Computed values

We ran r²SCAN+rVV10 on C12H22Cl2MgN10O6 (P-1) and found that its calculated minimum vertical gap between the valence and conduction bands is 3.25 eV.